1. Sc3IrGa5(10-10) surface (space group P-62m), 22.8 Å film: DFT (r2SCAN) calculated band-gap energy 0.0 eV
2. Ba2CaRuO6 (space group Fm-3m): DFT (LDA) (remark: not the ground state; doubtful) heat of formation -2.7 eV per atom
3. Cu2HgSiS2Se2 (space group Fmm2): DFT-PBEsol (remark: without LO-TO splitting) highest-frequency Γ mode without LO–TO splitting 457 cm⁻¹
4. MgPbSe2(100) surface (space group C2/m), 10.1 Å film: WC (remark: doubtful: the gap is so narrow that the bands may be crossed or inverted) calculated band-gap energy 0.1 eV
5. CaZnGe(11-20) surface (space group P63/mmc), 8.5 Å film: DFT-PBEsol electron affinity 3.5 eV
6. MnRh2TeO8 (space group P2/m), He_i (q = 0), 24-atom cell: DFT (r2SCAN) electronic density of states near the Fermi level (within about 0.4 eV) 0.280 states/eV per atom, spin polarisation near the Fermi level 16.89 %, total spin moment per cell 6.133 Bohr magnetons, largest local magnetic moment (spin contribution) 2.739 Bohr magnetons
7. RhCo2Ag (space group P3m1), Zn_Co (next to 9 Co and 3 Rh), 1 in 18: DFT-PBEsol electronic density of states near the Fermi level (within about 0.4 eV) 0.964 states/eV per atom, spin polarisation near the Fermi level -31.73 %, total spin moment per cell 33.06 Bohr magnetons, largest local magnetic moment (spin contribution) 1.819 Bohr magnetons
8. Ba2TaRuO6 (space group Fm-3m), Nb_Ta, 1 in 4: MACE-MPA-0 (machine-learned potential) ΔE_sub 1.0 eV
9. InSiTe3 (space group P-31m), isolated sheet, 3 layers: PBEsol+D3 IP 5.1 eV
10. Sn3Ge3Si (space group Imm2): hybrid DFT (HSE06) electronic density of states near the Fermi level (within about 0.4 eV) 0.038 states/eV per atom
11. ZrGaSe (space group P4/nmm), S_Se, 1 in 8: DFT (r2SCAN) electronic density of states near the Fermi level (within about 0.4 eV) 0.458 states/eV per atom
12. Sr4Nb3O10 (space group I4/mmm), Vac_Nb (q = 0) (site 1 of 2), 34-atom cell, from the pure elements: hybrid DFT (HSE06) (remark: doubtful: it includes the strain energy of another functional's geometry) formation energy E_f 1.4 eV
13. CsGaSe2 (space group C2/c): GW (G0W0 from r²SCAN) calculated band-gap energy 4.1 eV
14. CrRh7 (space group Fm-3m), Mn_Cr, 1 in 4: PBEsol+DMFT largest local d moment surviving at long times in the paramagnet 3.823 Bohr magnetons, maximum short-time (τ = 0) d-shell moment 3.954 Bohr magnetons
15. MgZn3O4(110) surface (space group Cmcm), 11.0 Å film: r²SCAN+rVV10 IP 5.5 eV
16. In7AlP2As6 (space group Pmm2): CAM-B3LYP calculated largest eigenvalue gap in the neighborhood of the Fermi level 3.237 eV, calculated occupied-unoccupied gap 3.237 eV
17. Rb2CdFCl3 (space group Immm), Ba_Rb, 1 in 10: DFT (r2SCAN) length of lattice vector a 4.431 Å, b-axis lattice constant 5.204 Å, c-axis length 16.90 Å, mean dopant–neighbour distance over the 9 closest atoms 3.139 Å, change in cell volume per atom 0.859 %
18. Ca2Cu2Sn(100) surface (space group C2/c), 14.1 Å film: hybrid DFT (HSE06) calculated band-gap energy 0.0 eV
19. Pt8PdAl2(001) surface (space group C2/m), 5.9 Å film: WC electronic density of states near the Fermi level (within about 0.2 eV) 0.870 states/eV per atom
20. La2Ir3RhGe4 (space group P-4m2), Rh_Ge (q = 0) (site 1 of 3), 30-atom cell, from the pure elements: hybrid DFT (HSE06) (remark: doubtful: it includes the strain energy of another functional's geometry) formation energy E_f 1.2 eV
21. Sr2Ag3AlSn4 (space group P-4m2), neutral Ag vacancy (5-fold site), 30-atom cell, from the pure elements: r²SCAN+rVV10+SOC (remark: doubtful: it includes the strain energy of another functional's geometry) formation energy E_f 0.6 eV
22. ScZr2Zn3 (space group P4/mmm), neutral Zn vacancy (next to 4 Sc and 4 Zr), 24-atom cell: r²SCAN+rVV10 electronic density of states near the Fermi level (within about 0.4 eV) 0.771 states/eV per atom
23. NbO (space group Pm-3m), Al substituting for Nb, 1 in 12: PBEsol+DMFT largest local d moment surviving at long times in the paramagnet 0.122 Bohr magnetons, maximum short-time (τ = 0) d-shell moment 1.580 Bohr magnetons
24. Ba3GeO(001) surface (space group Pnma), 14.9 Å film: HISS IP 1.8 eV
25. Ir8Pd(100) surface (space group I4/mmm), 8.1 Å film: DFT (r2SCAN) mean distance to the closest neighbouring atom 2.605 Å, film thickness measured between the outermost atomic centers 6.548 Å, minimum nearest-neighbour distance 2.564 Å
26. CaCoSi(100) surface (space group P4/nmm), 13.5 Å film: DFT (LDA) (remark: doubtful: it includes the strain energy of another functional's geometry) surface formation energy 1.5 J m-2
27. MgZrPdCu (space group F-43m), Vac_Zr (q = 0), 32-atom cell: HSE03 electronic density of states near the Fermi level (within about 0.4 eV) 0.564 states/eV per atom
28. B2 ruthenium aluminide, Sb_Ru, 1 in 16: DFT (r2SCAN) electronic density of states near the Fermi level (within about 0.4 eV) 0.560 states/eV per atom
29. MgSc2CSb (space group P2/m), B_C, 1 in 6: OFR2 electronic density of states near the Fermi level (within about 0.4 eV) 0.405 states/eV per atom
30. B4PAs2Sb(11-20) surface (space group R3m), 6.8 Å film: DFT-PBEsol calculated band-gap energy 0.3 eV
31. Hf3TiZr4O4 (space group P3m1): PBEsol+U electronic density of states near the Fermi level (within about 0.4 eV) 0.342 states/eV per atom
32. MnCr2Se4 (space group P-1), Se_i (q = 0), 28-atom cell: DFT (r2SCAN) (remark: doubtful) total spin moment per cell 0.295 Bohr magnetons, largest local magnetic moment (spin contribution) 4.044 Bohr magnetons